When S on O's site next to Ti on Hf's site in monoclinic HfO2 (P21/c) (charge -2, spin 1, on the O site with 3 Hf at a mean 2.08 Å, about C1 symmetry, nucleus: O with 2 Hf at 1.99 to 2.03 Å and 1 Ti at 2.19 Å, 2.19 Å from the atom with the most spin) is calculated with DD-PBE0 on HSE06 geometries, the isotropic ¹⁷O hyperfine coupling a is 1.94 MHz, the axial ¹⁷O hyperfine coupling b (A∥ = a + 2b) is -0.55 MHz, the quadrupole coupling eQVzz/h of ¹⁷O is 1.17 MHz and the net spin on the atom (in its Voronoi cell) is 0.034 electrons.
We ran PBEsol on HSE06 geometries on the N–Y complex (N_O–Y_Al) in alpha-Al2O3 (R-3c, #167) (charge 0, spin 1/2, about C1 symmetry, nucleus: O with 3 Al at 1.81 to 1.96 Å and 1 Y at 2.06 Å, 4.22 Å from the atom with the most spin) and found that its isotropic ¹⁷O hyperfine coupling a is -3.48 MHz, its axial ¹⁷O hyperfine coupling b (A∥ = a + 2b) is -4.26 MHz, its quadrupole coupling eQVzz/h of ¹⁷O is 2.71 MHz and its net spin on the atom (in its Voronoi cell) is 0.024 electrons.
When S on O's site in monoclinic ZrO2 (P21/c) (charge -1, spin 1/2, on the O site with 3 Zr at a mean 2.09 Å, about C1 symmetry, nucleus: O with 4 Zr at 2.15 to 2.28 Å, 3.82 Å from the atom with the most spin) is calculated with r2SCAN on HSE06 geometries (remark: in a test radical the isotropic part was over 25% off the all-electron value), the isotropic ¹⁷O hyperfine coupling a is -2.13 MHz and the axial ¹⁷O hyperfine coupling b (A∥ = a + 2b) is -2.21 MHz.
When C on O's site next to Fe on Ga's site in β-Ga2O3 (C2/m) (charge +3, spin 2, on the Ga site with 6 O at a mean 2.00 Å and the O site with 3 Ga at a mean 1.87 Å, about Cs symmetry, nucleus: O with 3 Ga at 1.87 to 2.09 Å and 1 Fe at 2.15 Å, 2.15 Å from the atom with the most spin) is calculated with DD-PBE0 on HSE06 geometries, the isotropic ¹⁷O hyperfine coupling a is -11.1 MHz, the axial ¹⁷O hyperfine coupling b (A∥ = a + 2b) is -2.68 MHz, the quadrupole coupling eQVzz/h of ¹⁷O is 3.41 MHz and the net spin on the atom (in its Voronoi cell) is 0.057 electrons.
We ran HSE on the Si–H complex (Si_Hf–H_i) in ordered Hf0.5Zr0.5O2 (Pc, #7) (polar orthorhombic phase, Hf and Zr in alternate (001) planes, charge 0, spin 1/2, about C1 symmetry, nucleus: O with 1 Si at 1.66 Å and 2 Zr at 2.10 to 2.28 Å, 1.66 Å from the atom with the most spin) (remark: this charge is never the stable one) and found that its isotropic ¹⁷O hyperfine coupling a is -39.7 MHz, its axial ¹⁷O hyperfine coupling b (A∥ = a + 2b) is -9.11 MHz, its quadrupole coupling eQVzz/h of ¹⁷O is -3.36 MHz, its field-gradient asymmetry η is 0.87, its net spin on the atom (in its Voronoi cell) is 0.053 electrons and its net s spin on the atom (in its PAW sphere) is 0.005 electrons.
When substitutional Os on the Si site in alpha-quartz SiO2 (charge -1, spin 3/2, about C2 symmetry, nucleus: O with 1 Si at 1.60 Å and 1 Os at 1.94 Å, 1.94 Å from the atom with the most spin, mean of 2 alike) is calculated with r2SCAN on HSE06 geometries (remark: in a test radical the isotropic part was over 25% off the all-electron value), the isotropic ¹⁷O hyperfine coupling a is -5.06 MHz and the axial ¹⁷O hyperfine coupling b (A∥ = a + 2b) is 4.69 MHz.
When the Al–H complex (Al_Y–H_i) in C-type Y2O3 (charge 0, spin 1/2, on the Y site with 6 O at a mean 2.28 Å, about C1 symmetry, nucleus: O with 4 Y at 2.27 to 2.28 Å and 1 H at 2.59 Å, 2.59 Å from the atom with the most spin) is calculated with DD-PBE0 on HSE06 geometries (remark: this charge is never the stable one), the isotropic ¹⁷O hyperfine coupling a is -12.5 MHz, the axial ¹⁷O hyperfine coupling b (A∥ = a + 2b) is -6.41 MHz, the quadrupole coupling eQVzz/h of ¹⁷O is -0.91 MHz and the net spin on the atom (in its Voronoi cell) is 0.036 electrons.
We ran DD-PBE0 on HSE06 geometries on substitutional Co on the Ti site in rutile TiO2 (P42/mnm, #136) (charge +2, spin 3/2, about Cs symmetry, nucleus: O with 3 Ti at 1.91 to 2.01 Å, 4.36 Å from the atom with the most spin, mean of 2 alike) (remark: a lower, rearranged state exists) and found that its isotropic ¹⁷O hyperfine coupling a is -0.96 MHz, its axial ¹⁷O hyperfine coupling b (A∥ = a + 2b) is -1.10 MHz, its quadrupole coupling eQVzz/h of ¹⁷O is 1.46 MHz and its net spin on the atom (in its Voronoi cell) is 0.017 electrons.
When F on O's site next to F on O's site in MgO (Fm-3m) (charge +1, spin 1/2, about D2h symmetry, nucleus: O with 6 Mg at 2.09 to 2.12 Å, 3.64 Å from the atom with the most spin, mean of 8 alike) is calculated with PBEsol on HSE06 geometries (remark: this charge is never the stable one), the isotropic ¹⁷O hyperfine coupling a is -20.6 MHz, the axial ¹⁷O hyperfine coupling b (A∥ = a + 2b) is -0.24 MHz and the net spin on the atom (in its Voronoi cell) is 0.005 electrons.